Simulation summary

PBEsol+SOC run on LaLuFe2O6 (R32, no. 155) finished: magnetization M = 0.7 Bohr magnetons per atom
HSE06 hybrid DFT run on HfVS2Te2 (P-6m2), on the lattice of HfMoS2Te2 finished: magnetization M = 0.2 Bohr magnetons per atom
r2SCAN meta-GGA run on CaIrRhO6 (P312, no. 149) finished: magnetization M = 0.2 Bohr magnetons per atom
GGA-PBEsol run on Ba2Er2O5 (C2/m, no. 12), +1.5% biaxial strain in the (010) plane finished: magnetization M = 0.7 Bohr magnetons per atom